Calculated properties

Compound  System  Theory  Remark  Molecular adsorption energy (negative if bound) [eV]
bare TiN(100) slab  (ethylcyclopentadienyl)(pyrrolyl)ruthenium adsorbed on a full inhibitor layer of bis(dimethylamino)dimethylsilane (bound by SiMe2(NMe2)2 → SiC4H12N* + C2H6N*; 1.1 per nm²), less one molecule per cell,, 1.78 nm² of surface per supercell  r²SCAN+rVV10  not checked against measurements  -2.64
amorphous HfO2 with 6.7 OH per nm²  tetraisopropoxohafnium adsorbed on a full inhibitor layer of (dimethylamino)trimethylsilane (bound by SiMe3(NMe2) + H* → SiC3H9* + C2H7N; 2.5 per nm²), less one molecule per cell,, 1.19 nm² cell  rev-vdW-DF2//r²SCAN+rVV10  not checked against measurements; one patch of a glass that a learned potential made  -1.05
dehydrated surface of amorphous SiO₂ bearing strained, exposed Si centers and 1.4 free OH groups per square nanometer  tricarbonyl(trimethylenemethane)ruthenium adsorbed on a full inhibitor layer of butanethiol (bound by BuSH → C4H9S* + H*; 0.7 per nm²), 1.45 nm² of surface per supercell  optB88-vdW//r²SCAN+rVV10  not checked against measurements; one patch of a glass that a learned potential made; the slab has a lower form  -0.86